Simulation summary

Within transition-state theory on optB88-vdW//r²SCAN+rVV10, RuO4 adsorbed on a full inhibitor layer of benzotriazole (bound by benzotriazole → C6H4N3* + ½ H2; 4.7 per nm²), less one molecule per cell, on clean Cu(111) surface (1.48 nm² periodic slab, gas held at 10 Pa) (remark: not checked against measurements; it binds more strongly between the inhibitors; the adsorbed precursor is ionized, so this holds only at about one per cell; with estimated vibrations) is found to have a log10 of the equilibrium site occupancy (fraction of sites) by the intact molecule at 250 °C, neglecting reactions of -5.8.
MoO2Cl2 adsorbed on a full inhibitor layer of aniline (bound by aniline → aniline*; 0.9 per nm²) on amorphous Al₂O₃ slab terminated by 7.2 F per nm² (1.11 nm² periodic slab, gas held at 10 Pa) was studied in transition-state theory on r²SCAN+rVV10 (remark: not checked against measurements; one patch of a glass that a learned potential made; the slab has a lower form; with estimated vibrations), where its log10 of the equilibrium site occupancy (fraction of sites) by the intact molecule at 400 °C, neglecting reactions equals -6.0.
Tricarbonyl(1,3-cyclohexadiene)ruthenium adsorbed on a full inhibitor layer of acetic acid (bound by AcOH → C2H3O2* + ½ H2; 5.6 per nm²), less one molecule per cell, on clean TiN(100) surface (1.78 nm² periodic slab, gas held at 10 Pa) was studied in transition-state theory on r²SCAN+rVV10 (remark: not checked against measurements; with estimated vibrations), where its log10 of the equilibrium site occupancy (fraction of sites) by the intact molecule at 250 °C, neglecting reactions equals -3.4.
Tetrakis(tert-butoxo)hafnium adsorbed on a full inhibitor layer of bis(dimethylamino)dimethylsilane (bound by SiMe2(NMe2)2 + H* → SiC4H12N* + C2H7N; 1.7 per nm²) on amorphous HfO₂ film surface with an areal OH density of 6.7/nm² (1.19 nm² periodic slab, gas held at 10 Pa) was studied in transition-state theory on r²SCAN+rVV10 (remark: not checked against measurements; crowded by its periodic images; one patch of a glass that a learned potential made; with estimated vibrations), where its log10 of the equilibrium site occupancy (fraction of sites) by the intact molecule at 250 °C, neglecting reactions equals -6.7.
Within transition-state theory on rev-vdW-DF2//r²SCAN+rVV10, (tert-butyl)phosphine adsorbed on dried amorphous SiO2, with strained, exposed Si and 1.4 free OH per nm² (1.45 nm² cell, gas at 10 Pa) (remark: not checked against measurements; one patch of a glass that a learned potential made; the slab has a lower form) is found to have a log10 of the equilibrium site occupancy (fraction of sites) by the intact molecule at 250 °C, neglecting reactions of -3.0.
SiH2I2 adsorbed on a full inhibitor layer of (dimethylamino)trimethylsilane (bound by SiMe3(NMe2) → SiC5H14N* + ½ H2; 2.0 per nm²) on clean W(110) surface (1.48 nm² periodic slab, gas held at 10 Pa) was studied in transition-state theory on r²SCAN+rVV10 (remark: not checked against measurements; with estimated vibrations), where its log10 of the equilibrium site occupancy (fraction of sites) by the intact molecule at 400 °C, neglecting reactions equals -10.7.
Within transition-state theory on optB88-vdW//r²SCAN+rVV10, bis(ethylcyclopentadienyl)ruthenium adsorbed on a full inhibitor layer of (dimethylamino)trimethylsilane (bound by SiMe3(NMe2) + H* → SiC3H9* + C2H7N; 2.0 per nm²) on beta-Si₃N₄ (0001) with 6.0 OH and 6.0 NH groups per nm² (1.50 nm² periodic slab, gas held at 10 Pa) (remark: not checked against measurements; the slab has a lower form; with estimated vibrations) is found to have a log10 of the equilibrium site occupancy (fraction of sites) by the intact molecule at 250 °C, neglecting reactions of -7.0.
Within transition-state theory on optB88-vdW//r²SCAN+rVV10, H2 adsorbed on bare WC(0001), ending in W (0.88 nm² periodic slab, gas held at 10 Pa) (remark: not checked against measurements) is found to have a log10 of the equilibrium site occupancy (fraction of sites) by the intact molecule at 250 °C, neglecting reactions of -6.2.
Within transition-state theory on rev-vdW-DF2//r²SCAN+rVV10, MoCl5 adsorbed on a full inhibitor layer of butanal (bound by butanal → C4H7O* + H*; 3.8 per nm²) on bare C54-TiSi2(001) (1.57 nm² cell, gas at 10 Pa) (remark: not checked against measurements; the inhibitors move aside, over an unknown barrier; the slab has a lower form; with estimated vibrations) is found to have a log10 of the equilibrium site occupancy (fraction of sites) by the intact molecule at 400 °C, neglecting reactions of 0.0.
Tricarbonyl(trimethylenemethane)ruthenium adsorbed on a full inhibitor layer of acetylacetone (enol) (bound by Hacac + OH* → C5H7O2* + H2O; 3.1 per nm²) on amorphous Ta₂O₅ film surface with an areal OH density of 4.7/nm² (1.27 nm² periodic slab, gas held at 10 Pa) was studied in transition-state theory on HSE06-D3(BJ)//r²SCAN+rVV10 (remark: not checked against measurements; one patch of a glass that a learned potential made; the slab has a lower form; with estimated vibrations), where its log10 of the equilibrium site occupancy (fraction of sites) by the intact molecule at 250 °C, neglecting reactions equals -7.4.
Pyridine adsorbed on amorphous WO₃ with 4.1 × 10¹⁴ OH/cm² (model of W native oxide) (1.46 nm² periodic slab, gas held at 10 Pa) was studied in transition-state theory on optB88-vdW//r²SCAN+rVV10 (remark: not checked against measurements; one patch of a glass that a learned potential made), where its log10 of the equilibrium site occupancy (fraction of sites) by the intact molecule at 250 °C, neglecting reactions equals -1.9.
H2 adsorbed on hydroxylated monoclinic ZrO2(-111), with 4.5 bridging OH per nm², carrying the product of Mo(CO)6 → Mo(CO)5* + CO (1.33 nm² cell, gas at 10 Pa) was studied in transition-state theory on optB88-vdW//r²SCAN+rVV10 (remark: not checked against measurements), where its log10 of the equilibrium site occupancy (fraction of sites) by the intact molecule at 250 °C, neglecting reactions equals -8.0.